DFT results

| Compound | Space group | System | Method | Remark | Result | experiment |
|---|---|---|---|---|---|---|
| Zn4TeSe3 | P-43m | - | HSE06@PBE | - | theoretical maximum gap around the Fermi energy 1.829 eV; theoretical energy separation between the highest filled and lowest empty states 1.829 eV | - |
| Cd5 S6 Zn1 | P3m1 | - | HSE06@PBE | - | theoretical maximum gap around the Fermi energy 2.121 eV; theoretical energy separation between the highest filled and lowest empty states 2.121 eV | - |
| Cl4 N1 Re1 | I4 | N-site C (C$_{\mathrm{N}}$), site fraction 1/4 | DFT-r2SCAN | - | theoretical maximum gap around the Fermi energy 0.276 eV; theoretical energy separation between the highest filled and lowest empty states 0.000 eV | - |
| ordered Ge$_{0.25}$Si$_{0.75}$O$_2$ | C2 | neutral antisite Ge on the Si sublattice (Ge$_{\mathrm{Si}}$) (site 1 of 2), calculated in a cell of 24 atoms | DFT-PBEsol | - | theoretical maximum gap around the Fermi energy 4.407 eV; theoretical energy separation between the highest filled and lowest empty states 4.407 eV | - |
| Cd2 Hg1 S2 Se1 | Cm | - | HSE06@PBE | - | theoretical maximum gap around the Fermi energy 1.276 eV; theoretical energy separation between the highest filled and lowest empty states 1.276 eV | - |
| rocksalt AgCl | - | neutral Cl self-interstitial (Cl$_{\mathrm{i}}$), calculated in a cell of 32 atoms | GFN1-xTB (tight binding) | - | theoretical maximum gap around the Fermi energy 1.333 eV; theoretical energy separation between the highest filled and lowest empty states 0.000 eV | undoped AgCl (Fm-3m): band gap 3.2 eV (298 K) |
| Al2TaNbO8 | Pnc2 | W substituting for Ta, 1 in 4 | DFT-r2SCAN | - | theoretical maximum gap around the Fermi energy 2.678 eV; theoretical energy separation between the highest filled and lowest empty states 0.233 eV | - |
| Hf2ZrSn3N8 | P1 | neutral Sn vacancy (site 3 of 3), 28-atom cell | HSE03 | doubtful | theoretical maximum gap around the Fermi energy 0.588 eV | - |
| ordered Ge$_{0.5}$Si$_{2.5}$N$_4$ | I$\bar{4}$ | - | PBE+D2 | - | theoretical maximum gap around the Fermi energy 3.563 eV; theoretical energy separation between the highest filled and lowest empty states 3.563 eV | - |
| ordered Cd$_{0.5}$Hg$_{0.5}$Se | P3m1 | Hg-site In (In$_{\mathrm{Hg}}$), x_In = 25% | r²SCAN+D3(BJ) | - | theoretical maximum gap around the Fermi energy 0.213 eV; theoretical energy separation between the highest filled and lowest empty states 0.000 eV | - |
| Mg4Ge4SN7 | P1 | close pair | DFT-PBEsol | - | theoretical maximum gap around the Fermi energy 1.592 eV; theoretical energy separation between the highest filled and lowest empty states 0.828 eV | - |
| defect chalcopyrite CdGa$_2$Te$_4$ | - | neutral Cd vacancy (V$_{\mathrm{Cd}}$), calculated in a cell of 35 atoms | DFT-r2SCAN | - | theoretical maximum gap around the Fermi energy 1.335 eV; theoretical energy separation between the highest filled and lowest empty states 0.000 eV | - |
| Al1 N1 | - | Al-site Ga (Ga$_{\mathrm{Al}}$), site fraction 1/18 | PBE0@PBE | - | theoretical maximum gap around the Fermi energy 6.030 eV; theoretical energy separation between the highest filled and lowest empty states 6.030 eV | undoped Al1 N1 (2H, P63mc): band gap 6.2 eV (300 K) |
| TaVO5 | P21/m | - | r²SCAN0 | - | theoretical maximum gap around the Fermi energy 4.096 eV; theoretical energy separation between the highest filled and lowest empty states 4.096 eV | - |
| Al2 N4 Sc1 Y1 | P2/m | neutral Y vacancy (V$_{\mathrm{Y}}$), calculated in a cell of 32 atoms | DFT-PBEsol | doubtful: the moment doesn't fit the electron count, so bands are partly filled on this k-mesh | theoretical maximum gap around the Fermi energy 0.794 eV; theoretical energy separation between the highest filled and lowest empty states 0.000 eV | - |
| Al2 Mg1 O4 | R3m | Al-site Sn (Sn$_{\mathrm{Al}}$) (4-fold site), site fraction 1/8 | DFT-PBEsol | - | theoretical maximum gap around the Fermi energy 2.333 eV; theoretical energy separation between the highest filled and lowest empty states 0.000 eV | - |